{"formula": "strontium iridium aluminum silicide Sr₂Ir₂AlSi", "sg": "P4mm, No. 99", "case": "-1.5% (001) biaxial strain", "xc": "r2SCAN meta-GGA", "lattice constant a [Å]": 4.192, "lattice constant c [Å]": 8.099, "density [g/cm³]": 7.173, "mean distance to the nearest neighbour [Å]": 2.677, "shortest distance from Ir to its first shell of neighbours [Å]": 2.376, "longest distance from Ir to its first shell of neighbours [Å]": 2.465}
{"formula": "VPd2Pt", "sg": "P4/mmm", "xc": "HSE06 hybrid DFT", "calculated band gap [eV]": 0.00}
{"formula": "intermetallic RuAl₂", "sg": "I4/mmm, No. 139", "case": "uniaxially strained by -2.25% along [110], zero transverse strain", "xc": "r2SCAN meta-GGA", "energy relative to the unstrained cell [meV/atom]": 8.223, "uniaxial stress, positive in tension [GPa]": -8.863}
{"formula": "strontium lanthanum silver phosphide SrLaAg₂P₂", "sg": "P3̄m1, No. 164", "xc": "r2SCAN meta-GGA", "volume [Å³ per atom]": 23.0}
{"formula": "Be₂Zn₄Se₂Te₃S", "sg": "Cm, No. 8", "xc": "HSE06 hybrid DFT", "mean distance from Te to its 4 nearest neighbours [Å]": 2.542, "mean distance from S to its 4 nearest neighbours [Å]": 2.386}
{"formula": "hafnium gallium carbide Hf₆Ga₂C", "sg": "P4/mmm, No. 123", "case": "using the Ti₆Ga₂C cell parameters", "xc": "r2SCAN meta-GGA", "mean distance to the nearest neighbour [Å]": 2.416, "mean distance from the Hf site to its first shell of neighbours [Å]": 2.700}
{"formula": "rubidium gold iodide Rb₂AuI", "sg": "R3̄m, No. 166", "xc": "SG4", "remark": "doubtful", "hole mass (harmonic mean over directions) [m_e]": 4.439}
{"formula": "HgIn4As4Se", "sg": "R3m", "xc": "HSE06 hybrid DFT", "remark": "doubtful: the gap is so narrow that the bands may be inverted", "electron effective mass [electron masses]": 0.02}
{"formula": "Y3GaSe2", "sg": "Immm", "case": "+1% biaxial strain in the (001) plane", "xc": "HSE03", "calculated band gap [eV]": 0.00}
{"formula": "intermetallic VMoIrAu", "sg": "Pmmm, No. 47", "xc": "HSEsol", "lowest optical phonon at the zone centre (negative if imaginary) [cm⁻¹]": 73.54}
{"formula": "niobium ruthenium silicide NbRu₃Si₄", "sg": "R3, No. 146", "case": "using the NbCo₃Si₄ cell parameters", "xc": "DFT (PBEsol)", "calculated band gap [eV]": 0.00}
{"formula": "K₅AuO₂S", "sg": "P4/mmm, No. 123", "xc": "r2SCAN meta-GGA", "volume [Å³ per atom]": 27.5}
{"formula": "intermetallic Ta₂MoLi", "sg": "P4/mmm, No. 123", "xc": "r²SCAN+SOC", "formation energy [eV per atom]": 0.24}
{"formula": "HfW₃C₂As₂", "sg": "P3m1, No. 156", "case": "using the HfTa₃C₂As₂ cell parameters", "xc": "DFT (PBEsol)", "density of states within about 0.2 eV of the Fermi level [states/eV per atom]": 0.482}
{"formula": "Bi4Se3O4", "sg": "Amm2", "xc": "DD-RSH-CAM", "calculated band gap [eV]": 1.22}
{"formula": "YHTeSe", "sg": "Pm, No. 6", "xc": "r²SCAN+D3(BJ)", "lowest optical phonon at the zone centre (negative if imaginary) [cm⁻¹]": 37.39}